Calculated properties

Compound, Space group, System, Method, Remark, Substitution energy [eV]
TiMo3, Fm-3m, "tantalum at the titanium position, 1 in 8", DFT (LDA), doubtful: it includes the strain energy of another functional's geometry, 0.05
Pd7GaAs2, I4/mmm, "silicon at the gallium position, 1 in 5", SevenNet-0 (machine-learned potential), -, 0.36
Ti2Mo2Ru, I4/mmm, "Sc substituting for Ti, 1 in 10", DFT-PBEsol, -, 0.70
In3GaSe2S2, Pm, "As substituting for S (site 1 of 4), 1 in 8", optPBE-vdW, doubtful: it includes the strain energy of another functional's geometry, 1.67
ZnCN2, C2, "arsenic at the nitrogen position, 1 in 16", DFT (LDA), doubtful: it includes the strain energy of another functional's geometry, 3.10
AuAg15In4, P4/mmm, "Ga substituting for In (site 2 of 2), 1 in 8", PET-MAD-S 1.6 (machine-learned potential), -, 0.28
NbRu2Ni, P4/mmm, "tantalum at the niobium position, 1 in 8", DFT (r2SCAN), -, -0.23
GaAl3Sb4, Cc, "zinc at the aluminum position (site 1 of 3), 1 in 12", BLYP, doubtful: it includes the strain energy of another functional's geometry, 0.78
Hg3SSe2, Cc, "indium at the mercury position (site 3 of 3), 1 in 18", DFT (r2SCAN), doubtful, -0.75
corundum-type Ti2O3, -, "hafnium at the titanium position, 1 in 16", r2SCAN+SOC, -, 0.06
Sn2Te3, R-3m, "phosphorus at the tellurium position (3-fold site), 1 in 21", DFT (r2SCAN), doubtful: it includes the strain energy of another functional's geometry, 0.98
Ca2MgS3, P-3m1, "antimony at the magnesium position, 1 in 4", hybrid DFT (HSE06), doubtful: it includes the strain energy of another functional's geometry, 4.79
RhPd7, Fm-3m, "platinum at the rhodium position, 1 in 4", DFT-PBEsol, -, -0.44
In5Ga2P5As2, Cm, "Zn substituting for Ga (next to 4 P), 1 in 6", r2SCAN+D3(BJ), doubtful, 0.85
Zr4GaC2P, P-6m2, "Sn substituting for Ga, 1 in 4", BEEF-vdW, -, -0.44
In5AlP5Sb, P3m1, "Ge substituting for P (site 2 of 5), 1 in 15", r2SCAN+D3(BJ), -, 1.34